Computed values

We ran r²SCAN+rVV10 on a free-standing α-Al2O3(01-12) thin film (corundum, R-3c, 8 cation layers) (orientation given for a 4.8 × 4.8 × 13.0 Å bulk cell, each surface carrying 3 adsorbed H2O per 24 Å²) (remark: not checked against measurements) and found that its energy relative to the bulk α (corundum, R-3c) phase and free H2O at 0 K is -128.5 meV per cation.